Calculated properties

Crystal & Space group & System & Theory & Remark & Result \\
\hline
zero-bias junction of w-AlN(0001) with Ti-terminated TiN(111) on both sides & - & 8 cation planes thick, rock-salt TiN strained to fit the film, abrupt single-domain model, with 2/3 N added for each outermost cation at its top interface & PBEsol with a finer k-mesh on r2SCAN+rVV10 geometries & not checked against measurements; an electrode reconstructed & areal energy difference ΔE/A (polarised up minus polarised down) -3.31 J/m² \\
fifth transition state in the aqueous cleavage of the Si-N bond of Si(NH2)3-NHSiH3 (a cluster model of silicon nitride) by HF with H3PO4 & - & 3 further explicit waters, etchant at 1 mol/L, its parts already together, associative path; at this point: Si-N breaks & ωB97M-V/SMD//B3LYP-D4 & - & Wiberg index of the scissile Si–N bond to the leaving group 0.04; intrinsic atomic orbital (IAO) charge on the Si center 1.87 e; partial charge on the leaving nitrogen from intrinsic atomic orbital analysis -1.03 e \\
one Ti adatom at the A step of Re(0001), the step with a square microfacet & - & - & r2SCAN+rVV10 & this method missed its lab check on metal adatoms & E$_{ad}$ at the lower side of the step edge (isolated-atom reference, negative = stable) -6.109 eV \\
hexagonal tantalum aluminum carbide Ta$_2$AlC & P6$_3$/mmc & N bound to the Al vacancy, N next to 3 Al and 2 Ta, including the vacancy's formation, N taken from N2 gas, removed Al referred to the pure element & RPBE on rescaled r2SCAN geometries & not checked against measurements; a site further from the vacancy may bind it more & heat of solution without zero-point correction 1.87 eV; heat of solution with the ZPE correction calculated in r2SCAN 1.91 eV \\
O at an interstitial site in amorphous In-Ga-Zn oxide (In:Ga:Zn = 1:1:2 at. ratio) & - & at a site where it rests at charge 0 as a peroxide ion, with O bonded to Ga at 1.89 Å, Ga at 1.97 Å, and O bonded to Zn at 2.10 Å, In at 2.14 Å & HSE06 (relaxed in HSE06) & a learned potential made the glass; not checked against measurements, and a related check on crystals missed; the RPA puts such levels lower in energy; one site in one model; includes a lasting rearrangement of the glass & trap depth E$_c$ − E$_t$ (0/2-) 1.28 eV \\
cubic Ta & Im$\bar{3}$m & vacancy-mediated migration of Fe, on Ta's site, paired with a vacancy of Ta & RPBE on r2SCAN geometries & - & magnetic moment of Fe in the lowest-energy state 0 μB \\
lone S atom on a substrate-free monolayer of hexagonal BN with one vacant B site & - & at the transition state for passing through & r2SCAN+rVV10 & - & out-of-plane distance from the sheet's midplane 0.12 angstrom; S Bader charge 0.92 e; m_S within the PAW augmentation sphere 0.09 μB; distance d(S–N) from the guest S to the sheet's closest N 1.66 angstrom; greatest distance by which a membrane atom is displaced 1.70 angstrom; membrane deformation energy 1.05 eV \\
gaseous GeH2(AsH3) & - & name: (arsine)dihydridogermanium & binary-encounter-Bethe (BEB) theory on G0W0 levels//ωB97X-D3(BJ) & not checked against measurements & energy of the electron-impact ionisation cross-section maximum 53 eV \\